First-principles data

compound, space group, method, remark, mixing energy relative to Fe3Co2Ni and Fe3Co2Pd in the Cmmm structure [meV per atom]
Fe6Co4NiPd, "C2/m, #12", GGA-PBEsol, doubtful: the cell and its end members may not have kept one structure, 9.602